DFT results

InSb (F-43m) with Te on 3.12% of the Sb sites (4.5×10²⁰ cm⁻³) (periodic array of neutral dopants, at the undoped r2SCAN+rVV10 lattice, no spin-orbit coupling) was studied in r2SCAN (remark: not checked against measurements), where its dopant scattering potential for electrons (rms matrix element times cell volume, between states 0.83 Å⁻¹ apart and 0.74 eV from the band edge) equals 58 eV Å³. Within r2SCAN, Sb-doped MgZnO₂ (Pmc2₁) with 3.12% of the Zn sites replaced by Sb (6.6×10²⁰ cm⁻³) (ordered alloy, periodic array of neutral dopants, at the undoped r2SCAN lattice, site symmetry m, no spin-orbit coupling) (remark: not checked against measurements; another form is close in energy, and other methods may prefer it) is found to have a dopant scattering potential for electrons (rms matrix element times cell volume, between states 0.56 Å⁻¹ apart and 0.78 eV from the band edge) of 180 eV Å³. Se-substituted InN (P63mc, N-site dopant fraction 6.25%, dopant concentration 2.0×10²¹ cm⁻³) (periodic array of neutral dopants, at the undoped r2SCAN lattice, no spin-orbit coupling) was studied in TASK on r2SCAN geometries (remark: not checked against measurements), where its dopant scattering potential for electrons (rms matrix element times cell volume, between states 0.55 Å⁻¹ apart and 1.44 eV from the band edge) equals 52 eV Å³. InGaZnO₄ (R3m) doped with tungsten to 4.9×10²⁰ atoms/cm³ (4% of the indium sites) (crystal with Ga and Zn in separate layers, periodic array of neutral dopants, at the undoped r2SCAN lattice, site symmetry 3m, no spin-orbit coupling) was studied in TASK on r2SCAN geometries (remark: not checked against measurements; dopant states pin the Fermi level, so the carrier count is an estimate), where its dopant scattering potential for electrons (rms matrix element times cell volume, between states 0.50 Å⁻¹ apart and 0.80 eV from the band edge) equals 79 eV Å³. Within HSE06 on r2SCAN geometries, Te-doped GaP (F-43m, 6.25% of P sites substituted, 1.5×10²¹ cm⁻³) (periodic array of neutral dopants, at the undoped r2SCAN lattice, no spin-orbit coupling) (remark: not checked against measurements) is found to have a dopant scattering potential for electrons (rms matrix element times cell volume, between states 1.15 Å⁻¹ apart and 0.03 eV from the band edge) of 100 eV Å³. P-site-doped AlP (F-43m) with 3.8×10²⁰ Se atoms per cm³ (1.56% of that sublattice) (periodic array of neutral dopants, at the undoped r2SCAN lattice, no spin-orbit coupling) was studied in r2SCAN (remark: not checked against measurements), where its dopant scattering potential for electrons (rms matrix element times cell volume, between states 1.15 Å⁻¹ apart and 0.00 eV from the band edge) equals 89 eV Å³. In-site-doped InSb (F-43m) with 4.5×10²⁰ Y atoms per cm³ (3.12% of that sublattice) (periodic array of neutral dopants, at the undoped r2SCAN+rVV10 lattice, no spin-orbit coupling) was studied in LAK on r2SCAN geometries (remark: not checked against measurements), where its dopant scattering potential for electrons (rms matrix element times cell volume, between states 0.83 Å⁻¹ apart and 0.74 eV from the band edge) equals 120 eV Å³. 2H-WS₂ (space group P63/mmc) with Te replacing 1% of the S atoms (3.7×10²⁰ cm⁻³) (bulk layered crystal, periodic array of neutral dopants, at the undoped r2SCAN+rVV10 lattice, no spin-orbit coupling) was studied in r2SCAN on r2SCAN+rVV10 geometries (remark: not checked against measurements), where its dopant scattering potential for electrons (rms matrix element times cell volume, between states 0.79 Å⁻¹ apart and 0.02 eV from the band edge) equals 2 eV Å³. InN (P63mc) with Te on 2.78% of the N sites (8.9×10²⁰ cm⁻³) (periodic array of neutral dopants, at the undoped r2SCAN lattice, no spin-orbit coupling) was studied in LAK on r2SCAN geometries (remark: not checked against measurements), where its dopant scattering potential for electrons (rms matrix element times cell volume, between states 0.55 Å⁻¹ apart and 1.44 eV from the band edge) equals 52 eV Å³. Te-doped BAs (F-43m, 3.12% of As sites substituted, 1.1×10²¹ cm⁻³) (periodic array of neutral dopants, at the undoped r2SCAN lattice, no spin-orbit coupling) was studied in LAK on r2SCAN geometries (remark: not checked against measurements), where its dopant scattering potential for electrons (rms matrix element times cell volume, between states 0.66 Å⁻¹ apart and 0.01 eV from the band edge) equals 31 eV Å³. Within r2SCAN, rutile GeO₂ (P42/mnm) doped with F on 2.08% of the O sites (1.5×10²¹ cm⁻³) (periodic array of neutral dopants, at the undoped r2SCAN lattice, no spin-orbit coupling) (remark: not checked against measurements) is found to have a dopant scattering potential for electrons (rms matrix element times cell volume, between states 0.73 Å⁻¹ apart and 1.54 eV from the band edge) of 25 eV Å³. Within LAK on r2SCAN geometries, substitutionally In-doped MgZnO₂ (Pmc21, 6.25% of Zn sites, 1.3×10²¹ cm⁻³) (ordered alloy, periodic array of neutral dopants, at the undoped r2SCAN lattice, no spin-orbit coupling) (remark: not checked against measurements) is found to have a dopant scattering potential for electrons (rms matrix element times cell volume, between states 0.74 Å⁻¹ apart and 1.26 eV from the band edge) of 170 eV Å³. Within r2SCAN, cubic SrTiO₃ (Pm-3m) with a 3.7% Si fraction on the Ti sublattice (6.2×10²⁰ cm⁻³) (periodic array of neutral dopants, at the undoped r2SCAN lattice, no spin-orbit coupling) (remark: not checked against measurements) is found to have a dopant scattering potential for electrons (rms matrix element times cell volume, between states 0.54 Å⁻¹ apart and 0.04 eV from the band edge) of 31 eV Å³. Within r2SCAN, InGaZnO4 (R3m) with V on 11.1% of the Zn sites (1.4×10²¹ cm⁻³) (crystal with Ga and Zn in separate layers, periodic array of neutral dopants, at the undoped r2SCAN lattice, no spin-orbit coupling) (remark: not checked against measurements) is found to have a dopant scattering potential for electrons (rms matrix element times cell volume, between states 0.73 Å⁻¹ apart and 1.51 eV from the band edge) of 25 eV Å³. Within r2SCAN, P6_3mc ZnO with a substitutional Lu_Zn concentration of 5.9×10²⁰ cm⁻³ (1.39% of Zn sites) (periodic array of neutral dopants, at the undoped r2SCAN lattice, no spin-orbit coupling) (remark: not checked against measurements) is found to have a dopant scattering potential for electrons (rms matrix element times cell volume, between states 0.40 Å⁻¹ apart and 0.54 eV from the band edge) of 32 eV Å³. Within r2SCAN, anatase TiO₂ (I41/amd) with a 1.56% Sb fraction on the Ti sublattice (4.6×10²⁰ cm⁻³) (periodic array of neutral dopants, at the undoped r2SCAN lattice, no spin-orbit coupling) (remark: not checked against measurements) is found to have a dopant scattering potential for electrons (rms matrix element times cell volume, between states 0.66 Å⁻¹ apart and 0.12 eV from the band edge) of 38 eV Å³. In-site-doped InAs (F-43m) with 5.6×10²⁰ Al atoms per cm³ (3.12% of that sublattice) (periodic array of neutral dopants, at the undoped r2SCAN+rVV10 lattice, no spin-orbit coupling) was studied in LAK on r2SCAN geometries (remark: not checked against measurements), where its dopant scattering potential for electrons (rms matrix element times cell volume, between states 0.90 Å⁻¹ apart and 1.27 eV from the band edge) equals 40 eV Å³. Within HSE06 on r2SCAN geometries, BP (F-43m) with Sn on 6.25% of the B sites (2.7×10²¹ cm⁻³) (periodic array of neutral dopants, at the undoped r2SCAN lattice, no spin-orbit coupling) (remark: not checked against measurements) is found to have a dopant scattering potential for electrons (rms matrix element times cell volume, between states 1.39 Å⁻¹ apart and 0.10 eV from the band edge) of 100 eV Å³. AlAs (F-43m) with Se on 6.25% of the As sites (1.4×10²¹ cm⁻³) (periodic array of neutral dopants, at the undoped r2SCAN lattice, no spin-orbit coupling) was studied in HSE06 on r2SCAN geometries (remark: not checked against measurements), where its dopant scattering potential for electrons (rms matrix element times cell volume, between states 1.11 Å⁻¹ apart and 0.00 eV from the band edge) equals 56 eV Å³. wurtzite-structure CdSe (P6₃mc) with an Cl concentration of 1.1×10²¹ cm⁻³, i.e. 6.25% of the Se replaced (periodic array of neutral dopants, at the undoped r2SCAN+rVV10 lattice, no spin-orbit coupling) was studied in LAK on r2SCAN geometries (remark: not checked against measurements), where its dopant scattering potential for electrons (rms matrix element times cell volume, between states 0.45 Å⁻¹ apart and 0.98 eV from the band edge) equals 79 eV Å³. SrTiO₃ in the cubic Pm-3m structure with 12.5% of the Ti atoms replaced by Sb (2.1×10²¹ cm⁻³) (periodic array of neutral dopants, at the undoped r2SCAN lattice, no spin-orbit coupling) was studied in HSE06 on r2SCAN geometries (remark: not checked against measurements; forms that distort the whole host were lower), where its dopant scattering potential for electrons (rms matrix element times cell volume, between states 0.80 Å⁻¹ apart and 0.09 eV from the band edge) equals 110 eV Å³. γ-InSe (R3m) with Cl on 3.12% of the Se sites (5.3×10²⁰ cm⁻³) (bulk layered crystal, periodic array of neutral dopants, site beside 3 In (in its layer's upper half, along z), at the undoped r2SCAN+rVV10 lattice, no spin-orbit coupling) was studied in HSE06 on r2SCAN+rVV10 geometries (remark: not checked against measurements), where its dopant scattering potential for electrons (rms matrix element times cell volume, between states 0.94 Å⁻¹ apart and 0.76 eV from the band edge) equals 110 eV Å³. Ga-site-doped GaAs (F-43m) with 6.9×10²⁰ Y atoms per cm³ (3.12% of that sublattice) (periodic array of neutral dopants, at the undoped r2SCAN lattice, no spin-orbit coupling) was studied in TASK on r2SCAN geometries (remark: not checked against measurements), where its dopant scattering potential for electrons (rms matrix element times cell volume, between states 0.96 Å⁻¹ apart and 0.42 eV from the band edge) equals 55 eV Å³. Within LAK on r2SCAN geometries, Ga-site-doped GaAs (F-43m) with 3.4×10²⁰ Al atoms per cm³ (1.56% of that sublattice) (periodic array of neutral dopants, at the undoped r2SCAN lattice, no spin-orbit coupling) (remark: not checked against measurements) is found to have a dopant scattering potential for electrons (rms matrix element times cell volume, between states 0.96 Å⁻¹ apart and 0.43 eV from the band edge) of 26 eV Å³.